Calculated properties

NbIrCu4 (space group F-43m), neutral Ir vacancy, cell size N_atoms = 24
functional: r2SCAN
electronic DOS in a window of about ±0.4 eV centered on the Fermi energy: 0.449 states/eV per atom

hexagonal perovskite barium nickelate, substitutional Fe on the Ni site, substituted fraction x = 1/6
functional: r2SCAN
M_tot per cell: 2 Bohr magnetons
maximum site-projected spin moment: 1.868 Bohr magnetons

Cs2MgMnF6 (space group P4/mmm)
functional: PBEsol
formation energy per atom: -2.9 eV atom⁻¹

Y5BSe4 (space group I4/m), substitutional Sc on the Y site (next to 2 B and 4 Se), substituted fraction x = 1/15
functional: HSE06
substitutional energy: 0.6 eV

In2AlAs3 (space group P63mc), substitutional Cd on the In site (site 1 of 2), substituted fraction x = 1/16
functional: PBEsol
substitutional energy: 0.7 eV

double perovskite Ca2CoTeO6, neutral O vacancy (site 3 of 3), cell size N_atoms = 40
functional: HSE06
calculated largest energy gap near the Fermi level: 2.862 eV
calculated energy separation between the highest filled and lowest empty states: 2.862 eV
M_tot per cell: 12 Bohr magnetons
maximum site-projected spin moment: 2.707 Bohr magnetons

ordered Ba0.5Sr0.5, (10-10)-cut slab, thickness ≈ 11 Å, Cs substituted for the outermost Ba
functional: HSE06
electronic DOS in a window of about ±0.2 eV centered on the Fermi energy: 1.232 states/eV per atom

Pt4Cu5 (space group I4/mmm), (100) surface, 15.8 Å film
functional: HISS
calculated band gap Eg: 0.0 eV

InAl2BN4 (space group P-42m), neutral Al vacancy, 64-atom cell
functional: r2SCAN
M_tot per cell: 3 Bohr magnetons
maximum site-projected spin moment: 0.411 Bohr magnetons

Sc4In3AlN8 (space group Pm), neutral N vacancy (next to 1 Al and 5 Sc), cell size N_atoms = 32
functional: HSE06
calculated largest energy gap near the Fermi level: 1.192 eV
calculated energy separation between the highest filled and lowest empty states: 0.000 eV

CeH2P2O6 (space group P-3m1), freestanding sheet, N = 3 layers
functional: TM
E_vac − E_VBM: 6.7 eV

InGa2Al3P6 (space group P-4m2), substitutional Ni on the Ga site, substituted fraction x = 1/4
functional: HSE06
calculated largest energy gap near the Fermi level: 0.794 eV
calculated energy separation between the highest filled and lowest empty states: 0.000 eV

ThNiPb (space group F-43m), (110) surface, 9.3 Å film
functional: r2SCAN
conduction band minimum below the vacuum level: 3.3 eV

LaB2 (space group P6/mmm)
functional: PET-OMat-S (machine-learned potential)
B0: 142 GPa

(11-20)-oriented SrAg2SeTe surface (space group P3m1), film thickness 6.8 Å
functional: MS0
calculated band gap Eg: 1.3 eV

Ag7Cu3 (space group P4/mmm)
functional: MACE-MPA-0 (machine-learned potential)
elastic stiffness c44: 46.73 GPa
ν (Hill average): 0.358
polycrystalline longitudinal sound velocity: 3.633 km/s
S-wave velocity of the polycrystalline material: 1.710 km/s
θD from elastic constants: 226.2 K

Fe2PdNi (space group I4/mmm)
functional: PBEsol
elastic stiffness c12: 193.7 GPa
elastic stiffness c13: 152.9 GPa
elastic stiffness c33: 318.3 GPa
elastic stiffness c44: 119.1 GPa
maximum site-projected spin moment: 2.772 Bohr magnetons
ν (Hill average): 0.310

(11-20)-oriented LaOH surface (space group R-3m), film thickness 4.0 Å
functional: r2SCAN
γ_surf: 0.8 J/m^2

SrMgPt2Zn (space group I-4m2), neutral Zn-on-Pt antisite defect, cell size N_atoms = 25
functional: SCAN+rVV10
electronic DOS in a window of about ±0.4 eV centered on the Fermi energy: 0.371 states/eV per atom

TaIrRh (space group P63/mmc)
functional: PBEsol+DMFT
largest long-lived d-shell local moment in the paramagnetic state: 0.073 Bohr magnetons
max. instantaneous d moment: 1.238 Bohr magnetons
quasiparticle mass enhancement 1/Z: 1.038

Hg5Zn2Se2Te5 (space group Cm), substitutional In on the Hg site (site 5 of 5), substituted fraction x = 1/15
functional: PBEsol+D3(BJ)
calculated energy separation between the highest filled and lowest empty states: 0.000 eV

ZrSn2S4Se2 (space group C2/m)
functional: HSE06+D3
atomic volume: 25 Å3/atom

MnCoRh2Al4 (space group I4mm)
functional: SOGGA
remark: doubtful: it includes the strain energy of another functional's geometry
formation energy per atom: -0.7 eV atom⁻¹

AlB3N3As (space group Pm), neutral N vacancy (site 2 of 3), cell size N_atoms = 32
functional: LDA
electronic DOS in a window of about ±0.4 eV centered on the Fermi energy: 0.100 states/eV per atom